| compound | system | functional | remark | binding energy (positive if bound) relative to interstitial H 9.1 Å into the In0.5Ga0.5As (Fermi level at the VBM of In0.5Ga0.5As) [eV] | binding energy (positive if bound) relative to interstitial H 9.1 Å into the In0.5Ga0.5As (Fermi level at mid-gap of In0.5Ga0.5As) [eV] | binding energy (positive if bound) relative to interstitial H 9.1 Å into the In0.5Ga0.5As (Fermi level at the CBM of In0.5Ga0.5As) [eV] |
|---|---|---|---|---|---|---|
| regular As-As bond with added H near the interface of Al2O3 on As-terminated In0.5Ga0.5As(001) | 1.2 Å beneath the top (001) surface of In0.5Ga0.5As, As-terminated, in contact with Al2O3, interface 1 | r²SCAN | one site in one model; includes a wider rearrangement of the stack; not checked against measurements | 1.20 | 1.20 | 1.20 |